[r²SCAN-D4/SMD//B3LYP-D4 with 12 explicit outer waters] formation of the neutral complex [Cu(C6H4O2)(H2O)2] from [Cu(H2O)6]²⁺ and C6H4O2²⁻ with release of 4 H2O in aqueous solution, ligand, in any protonation state: catecholate (remark: the same calculation in ωB97M-V/SMD missed its lab check; the method's mean absolute error on like measurements is 1.9 log units; a ligand is largely a radical, so the oxidation state is only formal): base-10 logarithm of the binding constant K at 25 °C = 14.7
[RPBE on r²SCAN geometries] Nb-for-W substitution in amorphous WN, sample mean, one value per site (remark: not checked against measurements; a learned potential made the glass; sites were chosen for an easy hop of the host's atom): impurity–vacancy binding energy with a neighboring V_W (positive values mean attraction) = -0.12 eV, barrier to jump into a neighbouring W vacancy = 0.89 eV, vacancy-hop activation energy relative to W self-diffusion (migration barrier difference minus binding energy) = -0.16 eV
[DFT-r2SCAN] Au atom inserted into amorphous As2Se3, net charge +1, mean of the cells (remark: a learned potential made the glass; the guest binds to a flaw of the glass in some cells): q_Bader(Au) at the starting point of migration = 0.03 e, total spin moment at the initial state (IS) of the hop = 0 μB, nearest-neighbour distance of Au in the initial state of migration = 2.45 Å, elastic strain energy of the glass network at the start of migration = 0.36 eV
[r²SCAN+rVV10] bare NiSi(010), in the setting Pnma, whose b is the shortest axis, reaction BuSH → C4H9S* + H* (by C-H scission; BuSH = butanethiol), 1.13 nm² cell (remark: the slab has a lower form): net Bader charge of the reacting Ni atom at the TS = -0.20 e, net Bader charge of the reacting C atom at the TS = -0.13 e, net Bader charge of the reacting H atom at the TS = -0.04 e
[rev-vdW-DF2//r²SCAN+rVV10] clean TiN(100), reaction MoOCl4 → MoOCl3* + Cl* at a full inhibitor layer of bis(dimethylamino)dimethylsilane (bound by SiMe2(NMe2)2 → SiC4H12N* + C2H6N*; 1.1 per nm²), lateral cell area: 1.78 nm² (remark: not checked against measurements): TS energy relative to separated reactants = -3.85 eV, transition-state energy relative to the adsorbed state = 0.87 eV, change in transition-state energy due to the inhibitor (inhibited − uninhibited, most favorable site on each) = 0.62 eV, energy change of reaction from isolated reactants to adsorbed products = -3.87 eV
[DFT-r2SCAN] wurtzite zinc oxide, (V(O) + H(i)) complex, spin state with total moment 1 μB for defect charge +2 and 0 μB for defect charge +1, metastable form of the defect at charge +1 (remark: one charge is never the lowest (negative U); the pair isn't bound at some charges; one charge would lose its carrier to a band; such barriers missed their lab check, and real ones can be far lower): classical electron capture barrier at charge +2 from the configuration coordinate diagram = 0.04 eV, classical hole-capture energy barrier from the crossing of the configuration-coordinate curves, initial charge +1 = 0.28 eV
[PBE0-D3(BJ)//ωB97X-D3(BJ)] the gas-phase dissociative ionization e⁻ + AlH(NCO) → AlH⁺ + NCO + 2 e⁻ (remark: not checked against measurements): 0 K thermochemical threshold energy = 12.04 eV
[r²SCAN on r²SCAN+rVV10 geometries] clean MgO(100), surface Mg atom (bonded to H and 5 O; level with the adsorbate-free surface's top heavy atom; one of 2 alike) beside intact adsorbed SiH3(NiPr2), at a coverage of 0.71/nm²: ground-state partial charge on Mg from Bader analysis = 1.67 e, QTAIM charge of Mg in the presence of the core hole, including the hole's charge = 2.25 e